compound & case & functional & shortest C-Rh distance (adsorbate C, surface Rh) [Å] & shortest O-Rh distance (adsorbate O, surface Rh) [Å] & longest C-H bond length in the adsorbate [Å] & d_C–C of the adsorbed species [Å] & r(C–O) within the adsorbate [Å] & r(O–H) within the adsorbate [Å] \\
\hline
CH3CHOH adsorbed on Rh(111) precovered with 1.9 (MeCp) per nm² & 1.57 nm² cell & rev-vdW-DF2 & 2.07 & 2.36 & 1.11 & 1.51 & 1.46 & 0.99 \\